DFT results

With HSE06 ΔSCF on r2SCAN+rVV10 geometries, we obtain for a surface Hf atom (bonded to 6 O, and to N of the adsorbate; 1.9 Å below the adsorbate-free surface's top heavy atom) beside reacted Hf(NMe2)4 (split into C6H19HfN3 (with H from the slab, on Hf and O) and C2H7N (with H from the slab, with no bond to the surface)) on hydroxylated m-HfO2(-111) surface with terminal OH, bridging OH and H2O coverages of 2.3, 2.3 and 2.3 nm⁻² (at a coverage of 0.76/nm²) (remark: its lab check passed, but had no case like this; its calibration, in a metal, may not carry over; other products may be lower; less sure for a transition metal in a compound) a Hf 4f7/2 core ionization energy (relative to the vacuum level of the surface with no adsorbate, calibrated using one experimental peak) of 20.77 eV.